Computed values

Within LDA, the layered hexagonal aluminum nitride (0001) surface (thickness t = 18.8 Å) (remark: doubtful: it includes the strain energy of another functional's geometry) is found to have a surface energy γ of 1.15 J/m2.